First-principles data

## orthorhombic Cs$_2$CdS$_2$ [Ibam], biaxially strained by +1.6% in the (010) plane
DFT (PBEsol) results
energy relative to the unstrained structure: 2.101 meV atom⁻¹
avg. in-plane stress (+ = tension): 0.609 GPa

## orthorhombic ordered Ga$_{0.6}$Al$_{0.4}$P$_{0.6}$Sb$_{0.4}$ [Imm2], (001) in-plane biaxial strain of -3%, no out-of-plane cell relaxation
PET-OMat-S (machine-learned potential) results
energy relative to the unstrained structure: 20.31 meV atom⁻¹
avg. in-plane stress (+ = tension): -4.822 GPa

## β-hafnium molybdate, biaxially strained by +1% in the (001) plane
DFT (r2SCAN) results
energy relative to the unstrained structure: 1.598 meV atom⁻¹
avg. in-plane stress (+ = tension): 1.945 GPa

## trigonal ZrMo$_2$SiC$_4$ [P3m1], biaxially strained by -1% in the (10$\bar{1}$0) plane
PET-OMat-S (machine-learned potential) results
energy relative to the unstrained structure: 2.200 meV atom⁻¹
avg. in-plane stress (+ = tension): -2.682 GPa